## RbHSO3 (#160)
rev-vdW-DF2 results
magnetization M: 0.00 Bohr magnetons per atom

## Cs3AgFeO4 (#15)
r2SCAN meta-GGA results
magnetization M: 0.00 Bohr magnetons per atom